Calculated properties

At the r²SCAN level, Gd4Ni3Ru3Ga2 (R-3m) shows a mass density of 10.02 g/cc, an energy relative to competing phases of 33 meV per atom, an atomisation energy per atom of 4.98 eV per atom and a total density of states (TDOS) at E_F of 0.60 per eV per atom.
According to r2SCAN+rVV10, HP-Bi2O3 (P31c) has a mass density of 9.99 g/cc, an energy relative to competing phases of 27 meV per atom and an atomisation energy per atom of 4.05 eV per atom. As measured, Bi2O3 (P21/c) has a cohesive energy of 3.61 eV per atom (heats of formation). As measured, Bi2O3 (α (bismite), P21/c) has a density of 9.371 g/cm³ (298 K, X-ray density).
According to r²SCAN, EuMn2Ge2 (I4/mmm) has a mass density of 6.99 g/cc, an energy relative to competing phases of -134 meV per atom, an atomisation energy per atom of 3.85 eV per atom and a total density of states (TDOS) at E_F of 0.44 per eV per atom.
According to r²SCAN, TmMn2Ge2 (I4/mmm) has a mass density of 7.99 g/cc, an energy relative to competing phases of -25 meV per atom and a total density of states (TDOS) at E_F of 0.52 per eV per atom.
According to r2SCAN+U, CoIn2VO6 (Pc) has a mass density of 6.65 g/cc and an energy relative to competing phases of 75 meV per atom.
According to r²SCAN, NiGe2 (Fm-3m) has a mass density of 7.39 g/cc, an atomisation energy per atom of 4.25 eV per atom and a total density of states (TDOS) at E_F of 0.34 per eV per atom.
At the r²SCAN level, SiNH (Pmn21) shows a mass density of 2.08 g/cc and an atomisation energy per atom of 4.66 eV per atom.
At the r²SCAN level, MgMoO4 (F-43m) shows a mass density of 1.97 g/cc, an energy relative to competing phases of 69 meV per atom and an atomisation energy per atom of 5.54 eV per atom.